Calculated properties

HSE06 on r2SCAN geometries run on amorphous InGaZnO4 of low density (4.75 g/cm³), O atom (bonded to 2 In and 1 Ga; 3.24 Å from the defect) at interstitial H (charge -1; as a hydroxyl; nearest metals Zn at 2.6 Å, In at 2.7 Å, Ga at 2.7 Å, Zn at 2.8 Å and Ga at 2.9 Å) (remark: such values missed their lab check; a learned potential made the glass; metals trap two of the electrons, and in HSE06 such forms are almost never as stable as charge +1; includes a lasting rearrangement of the glass) finished: electric quadrupole coupling constant C_Q of the O-17 nucleus = 4.72 MHz